Simulation summary

* Cs2NaTlF6 (Fm-3m, no. 225): an optimally tuned hybrid (PBE-based, with a spin-orbit correction) calculated excess of the least direct gap over the band gap, by the optimally tuned hybrid 0.00 eV
* K2NaInF6 (Fm-3m): an optimally tuned hybrid (PBE-based, with a spin-orbit correction) calculated excess of the least direct gap over the band gap, by the optimally tuned hybrid 0.00 eV
* NaMgP (P-43m, no. 215): an optimally tuned hybrid (PBE-based) calculated excess of the least direct gap over the band gap, by the optimally tuned hybrid 0.00 eV, tuned share of exact exchange at short range 29.6 %, spread of the Wannier function that it's tuned on 2.88 Å²
* Cs2Tl3Zn2F9 (I4/mmm, no. 139): an optimally tuned hybrid (PBE-based, with a spin-orbit correction) calculated excess of the least direct gap over the band gap, by the optimally tuned hybrid 0.00 eV
* TlSrF3 (P4/nmm, no. 129): an optimally tuned hybrid (PBE-based, with a spin-orbit correction) calculated excess of the least direct gap over the band gap, by the optimally tuned hybrid 0.33 eV
* Cs3NbF8 (I-42m, no. 121): an optimally tuned hybrid (PBE-based, with a spin-orbit correction) calculated excess of the least direct gap over the band gap, by the optimally tuned hybrid 0.02 eV
* Cd2SnS4 (Imma, no. 74): an optimally tuned hybrid (PBE-based, with a spin-orbit correction) calculated excess of the least direct gap over the band gap, by the optimally tuned hybrid 0.12 eV
* RbTaTeO6 (Imma, no. 74): an optimally tuned hybrid (PBE-based, with a spin-orbit correction) calculated excess of the least direct gap over the band gap, by the optimally tuned hybrid 0.45 eV